First-principles data

formula, system, method, remark, result
clean GaP(110) slab, "reaction As4(g) → As4* (adsorption of a growth species), 1.25 nm² cell", r2SCAN+rVV10, not checked against measurements, E_ad (negative if bound) -0.74 eV
C/Mo(100), "1.3 C atoms/nm², most stable site", BEEF-vdW on rescaled rev-vdW-DF2 geometries, the same calculation in rev-vdW-DF2 missed its lab check on pure metals, formation energy of adsorbed carbon from CH₄(g) with 2 H₂(g) as byproduct (negative means exothermic) -0.10 eV
atomic sulfur on the stepped (211) surface of rhodium, "1.4 S atoms/nm², most stable site", RPBE on rescaled rev-vdW-DF2 geometries, the same calculation in rev-vdW-DF2 missed its lab check on pure metals, adsorption energy of S relative to H₂S(g) − H₂(g) (negative = exothermic) -2.03 eV
adsorbate-free GaSb(110), "reaction InCl(g) → InCl* (adsorption of a growth species), 1.58 nm² cell", r2SCAN+rVV10, not checked against measurements, adsorbate binding energy E_b (negative if bound) -1.58 eV
atomic B on the Cu(100) surface, "1.7 B atoms/nm², most stable site", RPBE on rescaled rev-vdW-DF2 geometries, the same calculation in rev-vdW-DF2 missed its lab check on pure metals, binding energy of B to the surface with respect to gaseous BH₃ minus 3/2 H₂ (negative when exothermic) 0.13 eV
adsorbate-free AlSb(110), "reaction InCH3(g) → InCH3* (adsorption of a growth species), 1.61 nm² cell", RPBE//r2SCAN+rVV10, not checked against measurements, adsorbate binding energy E_b (negative if bound) -1.12 eV
H₂ (one molecule) on free-standing 1H-MoS₂ monolayer with a V_MoS6 defect, -, r2SCAN+rVV10, r2SCAN+rVV10 missed its lab check on the few such cases measured; the molecule can also react with the sheet, E_ad at the equilibrium physisorption distance (negative means bound) -0.055 eV
atomic C on the Si/Ti-terminated Ti5Si3(0001) surface, "2.1 C atoms/nm², most stable site", RPBE on rescaled rev-vdW-DF2 geometries, the same calculation in rev-vdW-DF2 missed its lab check on pure metals, formation energy of adsorbed carbon from CH₄(g) with 2 H₂(g) as byproduct (negative means exothermic) 1.25 eV